DFT results

[r2SCAN+rVV10] α-quartz SiO2(10-10) with 7.6 vicinal silanols per nm², band of the bend of OH bonded to Si (mixed with the motion of the slab's own bonds; 10 modes per cell), 1.3 nm² surface cell (remark: not checked against measurements): IR band intensity per simulation cell (electric field along the surface normal) = 490 km/mol
[r2SCAN+rVV10] 2×1-reconstructed (100) face of silicon with each row consisting of identically oriented OH–Si–Si–H dimers, band of the Si-O stretch of O bonded to Hf and Si (mixed with the Hf-O stretch of O bonded to Hf and Si; one mode per cell) at the reacting site after the step O-H* + Hf(NEtMe)4 → O-Hf(NEtMe)3* + HNEtMe, 1.2 nm² surface cell (remark: not checked against measurements; this method's intensities are noisy on Si and Ge, and weak ones by twofold or more; the product may have lower forms): IR band intensity per simulation cell (electric field along the surface normal) = 200 km/mol
[rev-vdW-DF2] β-Si3N4(0001) covered with NH2 (6.0 nm⁻²) and NH (6.0 nm⁻²), band of the scissor of NH2 bonded to Hf and Si (mixed with the scissor of NH2 bonded to Hf; 4 modes per cell) at the reacting site after the step N-HfCl3* + NH3 → N-HfCl2(NH2)* + HCl (earlier: HfCl4 binds at N-H and loses Cl as HCl), 1.5 nm² surface cell (remark: not checked against measurements; the product may have lower forms): IR band intensity per simulation cell (electric field along the surface normal) = 30 km/mol
[HSE06-D3(BJ)] AlN(10-10) with all Al on-top sites singly occupied by NH2 and all N on-top sites by H, band of the wag of NH2 bonded to Al (mixed with the torsion of NH2 bonded to Al; 5 modes per cell) at the reacting site before the step N-H* + HfCl4 → N-HfCl3* + HCl, 0.9 nm² surface cell (remark: not checked against measurements; less sure, as it couples to atoms that were held): IR band intensity per simulation cell (electric field along the surface normal) = 0.6 km/mol
[rev-vdW-DF2] H/Si0.5Ge0.5(100)-(2×1) with two H per dimer (one on each atom), band of the symmetric C-H stretch of CH3 bonded to N (6 modes per cell) at the reacting site after the step Si-H* + Hf(NMe2)4 → Si-Hf(NMe2)3* + HNMe2, 1.2 nm² surface cell (remark: not checked against measurements; one random arrangement of the alloy; the product may have lower forms): IR band intensity per simulation cell (electric field along the surface normal) = 63 km/mol